DFT results

Crystal; Functional; Remark; Exchange rate per path with a surface atom at 25 °C [s⁻¹]; Exchange rate per path with a surface atom at 100 °C [s⁻¹]; Exchange rate per path with a surface atom at 250 °C [s⁻¹]; Exchange rate per path with a surface atom at 400 °C [s⁻¹]
isolated Na adatom on Cu(110); transition-state theory on RPBE with r²SCAN+rVV10's prefactor; "the same calculation in r2SCAN+rVV10 missed its lab check on barriers; the prefactor is assumed, and may be tenfold off"; 300; 27000; 4.5e+06; 7.7e+07